crystal	system	theory	remark	¹⁷O quadrupolar coupling constant C_Q [MHz]	electric field gradient asymmetry parameter
low-density amorphous InGaZnO<sub>4</sub> (4.75 g/cm³)	O atom (bonded to 1 In, 1 Ga and 2 Zn at 1.89 to 2.41 Å), pristine, quenched model 6	r2SCAN meta-GGA	such values missed their lab check; a learned potential made the glass	-2.87	0.32